The etch step (*N)2SiF2 + HF(g) + NH3(g) → (*N)SiF3 + *NH + NH3(g) (HF breaking the Si-N back bond, with NH3 as the proton's relay; once the site has reacted with 1 HF; the site also has a dative bond to *NH2) on β-Si3N4(0001) with 6.0 NH2 and 6.0 NH per nm² (1.50 nm² cell) was studied in RPBE//r²SCAN+rVV10 (remark: r2SCAN+rVV10 missed its lab check on barriers), where its ΔE‡ relative to the adsorbed state equals 2.02 eV, its ETS − E_separated reactants equals 1.22 eV and its reverse activation barrier relative to the adsorbed products equals 0.93 eV.